Computed values

When trigonal AlZnLiF₆ (P3̄1c) is calculated with PBE, the theoretical band-gap energy is 5.64 eV.
When MgHf2O5 (Cmcm) is calculated with PBE0@PBE, the theoretical band-gap energy is 7.30 eV.